DFT results

| Compound | Symmetry | Theory | G-modulus [GPa] | Tensile modulus [GPa] |
|---|---|---|---|---|
| ZrI$_2$ (zirconium iodide) | P6$_3$/mmc, #194 | r2SCAN+rVV10 | 17 | 43 |
| intermetallic ScMgGaAl$_5$ | P4/mmm, #123 | DFT (PBEsol) | 46 | 115 |
| RbBa$_4$Zr$_4$N$_8$F | P4/nmm, #129 | r2SCAN meta-GGA | 34 | 90 |
| SrNi7Co6O18 | P-1 | r2SCAN+U | 93 | 236 |
| B1 CaPo | - | DFT (PBEsol) | 22 | 54 |
| Mn$_2$TiO$_6$ (manganese titanium oxide) | C2/m, #12 | r2SCAN meta-GGA | 82 | 214 |
| intermetallic Na$_7$Sr$_8$Mg$_9$ | R$\bar{3}$m, #166 | r2SCAN meta-GGA | 10 | 25 |
| PbPdO$_2$ (lead palladium oxide) | I4/mmm, #139 | r2SCAN meta-GGA | 13 | 37 |
| Ca$_4$Tm$_9$O$_8$H$_4$F$_{15}$ | P6$_3$mc, #186 | r2SCAN meta-GGA | 61 | 156 |
| AlLaO6SiSr | F-43m, #216 | r2SCAN meta-GGA | 147 | 359 |
| Ti$_2$VWC$_4$ (titanium vanadium tungsten carbide) | I$\bar{4}$m2, #119 | r2SCAN meta-GGA | 226 | 541 |
| Cu3CrS3 | R-3 | r2SCAN+rVV10 | 42 | 109 |
| MoBO3 | P63/m, hexagonal | r2SCAN+U | 37 | 93 |
| Y$_3$CH | C2/m, #12 | r2SCAN meta-GGA | 31 | 80 |
| Sc$_6$Ir$_{12}$Ga$_2$Al$_3$Sn | P4/mmm, #123 | r2SCAN meta-GGA | 100 | 259 |
| TiWC$_2$ (titanium tungsten carbide) | R$\bar{3}$m, #166 | DFT (PBEsol) | 222 | 544 |
| ScPo | Fm-3m | r2SCAN meta-GGA | 22 | 58 |
| W3O8 | Cmmm | r2SCAN meta-GGA | 96 | 254 |
| VF$_2$ (vanadium fluoride) | Pnma, #62 | r2SCAN+U | 24 | 60 |
| Ca$_4$Cu$_5$O$_{10}$ (calcium copper oxide) | Cmme, #67 | r2SCAN+U | 45 | 119 |
| Sc$_2$Ti$_3$O$_9$ (scandium titanium oxide) | C2/c, #15 | r2SCAN meta-GGA | 81 | 213 |
| W$_2$Mo$_5$Tc$_4$RuAl$_2$ | P4/mmm, #123 | DFT (PBEsol) | 127 | 329 |
| Ca2Cu3Zn8Al6 | P-1 | r2SCAN meta-GGA | 65 | 158 |
| ordered Ge$_{0.5}$Si$_{2.5}$As$_2$ | C2/m, #12 | r2SCAN meta-GGA | 21 | 52 |